Computed values

We ran r²SCAN on interstitial Na in amorphous Ti38B25N37 (relaxation started from the biggest holes in the network, averaged over sites) (remark: this method missed its lab check; a learned potential made the glass; other atoms move most in some hops; single hops understate the barrier to diffusion) and found that its minimum single-hop barrier is 2.01 eV and its solution energy at the saddle point of the lowest-barrier hop, relative to bulk Na is 2.46 eV.
We ran DD-r2SCAN on lanthanum substituting for zirconium paired with strontium substituting for hafnium in ordered Hf0.5Zr0.5O2 in Pc (ordered alloy, lowest-energy configuration for each charge state) (remark: not checked against measurements) and found that its acceptor level (0/-1) above Ev is 1.13 eV, its linear pressure coefficient of ε(0/-1) − E_VBM is 2 meV/GPa and its pressure coefficient of EC − ε(0/-1) is 11 meV/GPa.
When a vacant phosphorus site paired with hydrogen at an interstitial site in gallium(III) phosphide (GaP) (charge 0, C2v symmetry, local vibrational mode: the 2nd highest of 3, a bend or wag of H across its bonds to Ga and Ga) is calculated with r²SCAN (remark: the cell may be too small; may depend on the cell's size and k-points), the deuterium isotopic shift Δν in the harmonic approximation (D substituted for the defect H) is -222.3 cm⁻¹ and the harmonic isotopic frequency ratio ω_H/ωD (D substituted for the H atom of the defect) is 1.406.
We ran DD-RSH-CAM on Sn on Ga's site in GaAlSb2 in P-4m2 (an ordered alloy) (remark: this method missed its lab check) and found that its q_max (stable charge states) is 1 e and its lowest charge state that is stable is 0.00 e.
When nitrogen substituting for oxygen paired with tantalum substituting for hafnium in monoclinic hafnia in P21/c (O site with Hf coordination number 4 and average bond distance 2.20 Å, supercell moment 1 μB for charge -1, 2 μB for charge -2) is calculated with DD-r2SCAN (remark: the pair isn't bound at some charges; such barriers missed their lab check, and real ones can be far lower), the classical electron trapping barrier from configuration-coordinate potential energy curves, defect charge -1 before capture is 0.01 eV and the Marcus barrier for electron capture in charge state -1 is 0.01 eV.
We ran HSE on B on Mg's site next to F on O's site in MgO in Fm-3m (charge +1, spin 1/2, about Cs symmetry, nucleus: O with 1 B at 1.51 Å and 5 Mg at 2.09 to 2.46 Å, 1.51 Å from the atom with the most spin) and found that its net p-electron spin within the atom's projector augmented-wave sphere is 0.017 electrons.
When the reactant complex of the gas-phase ligand exchange Cu(dmap)2 + SiH2Cl2 → CuH(dmap) + SiHCl2OCH(CH2N(CH3)2)(CH3) (doublet; dmap: 1-dimethylamino-2-propoxide) is calculated with ωB97X-D3(BJ), the S − S(separated reactants) at 298 K and 1 bar is -185.4 J/(mol K), the Cu–Cl distance for the extra bond between the two reactants is 2.66 Å, the Cu-Cl Mayer bond order (extra bond between the reactants) is 0.25, the Hirshfeld charge of the first reactant fragment is 0.33 e and the net spin population on the first reactant fragment is 0.99.
When the reaction HCOOH* → HCO* + OH* on Ru(0001) precovered with 2.0 CH2CHCHCH2 per nm² (1.02 nm² cell) is calculated with r2SCAN+rVV10//rev-vdW-DF2 (remark: the same calculation in rev-vdW-DF2 missed its lab check on clean surfaces' barriers; any barrier to entering the layer is left out), the transition-state level on the energy profile, with the gas-phase reactant as zero is -0.69 eV.
When an O atom (bonded to 1 In and 3 Zn; 3.24 Å from the defect) at an O vacancy with one H 3.0 Å away (charge -1; as H on metal; the missing O was bonded to 1 In and 3 Zn; the metals nearest to the vacant site are Zn at 1.4 Å, Zn at 1.5 Å, In at 2.1 Å, Zn at 2.5 Å and Zn at 3.2 Å) in a-InZnO (In:Zn = 1:3) is calculated with HSE06 on r2SCAN geometries (remark: such values missed their lab check; a learned potential made the glass; it may ionize in a larger cell; metals trap two of the electrons, and in HSE06 such forms are almost never as stable as charge +1), the ¹⁷O C_Q is 3.72 MHz.
We ran harmonic transition-state theory on r2SCAN+rVV10//rev-vdW-DF2 on the elementary step Al(C2H5)3* ⟶ Al(C2H5)2* + C2H5* on Al3Ti(110) (Al termination) precovered with 5.0 C2H5/nm² (slab cell with a surface area of 1.4 nm²) (remark: the same calculation in rev-vdW-DF2 missed its lab check on clean surfaces' barriers; it may split as it lands; the layer rearranges into a higher form than its reference, and a lower one may exist; may be too fast, as any rise to the separated fragments isn't counted; further bonds break past the saddle) and found that its 200 °C forward rate constant, log10(k/s⁻¹) is -1.2, its 300 °C forward rate constant, log10(k/s⁻¹) is 0.5 and its 400 °C forward rate constant, log10(k/s⁻¹) is 1.7.
When gaseous BMe2(CH2Ph) (name: (benzyl)dimethylborane) is calculated with ωB97M-V without VV10//ωB97X-D3(BJ), the dipole moment is 0.56 D.
When a C atom (in a molecule with no bond to the surface; bonded to N and 2 C; C-N 1.37 Å, C-C 1.40 to 1.41 Å) of intact adsorbed benzotriazole on Si(100)-(2×1) slab with one OH at the same end of every dimer in a row and one H at the opposite end (areal coverage of 0.85 per square nanometer) is calculated with PBEsol ΔSCF on r2SCAN+rVV10 geometries (remark: its lab check passed, but had no case like this; the surface is metastable, as it has a lower form), the C 1s core-level binding energy (CLBE, from the surface's pre-adsorption vacuum level, aligned to one measured peak) is 290.80 eV.
When the etch step CH2F2(g) → CH2F (on 1 O and 1 Sn) + F (on 1 Sn) (CH2F2 breaking its C-F bond) on SnO2(110) (rutile, P4_2/mnm, clean surface) (A_cell = 1.29 nm²) is calculated with HSE06-D3(BJ)//r2SCAN+rVV10 (remark: not checked against measurements; sensitive to the slab's thickness), the energy change on adsorption of the intact reactant (negative if bound) is -0.78 eV and the E_rxn (product minus isolated reactants) is -2.25 eV.
We ran PBE0-D4//rev-vdW-DF2 on solid Co(C9H21Si2)2 (C9H21Si2 has SMILES C[Si](C)(C)C=C[CH-][Si](C)(C)C) (molecular crystal, space group P21/c, 4 formula units per primitive cell) (remark: the same calculation in rev-vdW-DF2 missed its lab check on differences between like compounds) and found that its sublimation energy excluding zero-point and thermal contributions is 110.2 kJ/mol, its heat of sublimation at 298 K (approximated as static energy − 2RT) is 105.2 kJ/mol and its D4 dispersion contribution to the static sublimation energy is 131.9 kJ/mol.
We ran r2SCAN+rVV10 on the band of the Si-O stretch of OH bonded to Si (mixed with the motion of the slab's own bonds; the higher in wavenumber of 2 such; one mode per cell) at the reacting site before the step O-HfI3* + H2O → O-HfI2(OH)* + HI (earlier: HfI4 binds at O-H and loses I as HI) on hydroxylated α-cristobalite SiO2(101) (single silanols, 4.9 OH/nm²) (1.6 nm² per periodic cell) (remark: not checked against measurements) and found that its IR intensity per cell with the field normal to the surface is 1.1 km/mol.
We ran r²SCAN on Cl on O's site in amorphous In-Ga-Zn oxide (In:Ga:Zn = 3:1:1) (remark: a learned potential made the glass; not checked against measurements; a lower hop is often missed; one hop doesn't show how mobile it is) and found that its SD of the lowest hop barrier over sites, Cl hopping at charge +1 is 0.90 eV.